ZrSnPt2S2Se6 (space group No. 6), 2 + 2 superlattice by r²SCAN+D3(BJ) -> mean distance from Sn to its 6 nearest neighbours 2.639 Å, mean distance from Zr to its 6 nearest neighbours 2.662 Å
CoNiCuSn (space group No. 38), 1 + 1 superlattice by DFT (LDA) (remark: doubtful: it includes the strain energy of another functional's geometry) -> formation energy -0.1 eV per atom
YCu3P2 (space group No. 164) by SCAN -> density of states within about 0.4 eV of the Fermi level 0.085 states/eV per atom
CoRuCuAl2 (space group No. 99), 1 + 1 superlattice by rev-vdW-DF2 -> density of states within about 0.4 eV of the Fermi level 0.784 states/eV per atom
Fr2ZnCdAs2 (space group No. 187), 1 + 1 superlattice by DFT-HSE06 -> shear modulus (Hill average) 16.55 GPa, Young's modulus (Hill average) 41.44 GPa, elastic constant C11 69.62 GPa, elastic constant C12 27.90 GPa, elastic constant C13 6.99 GPa, elastic constant C33 42.41 GPa
Cu4Sn2BiSb (space group P-6m2), 1 + 1 superlattice by PET-MAD-S 1.6 (machine-learned potential) -> bulk modulus 82 GPa
Ti2Rh (space group No. 139) by PBEsol+SOC -> density of states within about 0.4 eV of the Fermi level 0.664 states/eV per atom
ZrTiTe2 (space group No. 187), 1 + 1 superlattice by DFT-PBEsol -> formation energy -0.9 eV per atom
Hf3Nb3Sn2 (space group R32), 1 + 1 superlattice by DFT-r2SCAN -> formation energy -0.2 eV per atom
La2NiCuAs2 (space group P-6m2) by PBEsol+DMFT -> largest lasting moment of a d shell in the paramagnet 0.059 μB, largest instantaneous moment of a d shell 0.997 μB, mass enhancement of the quasiparticles 1.083
LiBaCaCuO4 (space group No. 47), 1 + 1 superlattice by DFT-r2SCAN (remark: doubtful) -> electron effective mass 1.58 electron masses
Pt2B (space group P63/mmc) by DFT-PBEsol -> formation energy -0.2 eV per atom
LaSF (space group No. 129) by SevenNet-l3i5 (machine-learned potential) -> formation energy -3.1 eV per atom
Sc4RuCu2Ga (space group R-3m) by DFT-r2SCAN -> formation energy -0.5 eV per atom
CoNi2InSb (space group No. 187) by DFT-r2SCAN -> density of states within about 0.4 eV of the Fermi level 0.782 states/eV per atom
GaAlSeS, ultrathin sheet, two layers, turned 180°, Se over Se by HSE06+D3 -> calculated smallest direct gap 2.944 eV, binding energy of the two layers 0.188 J/m²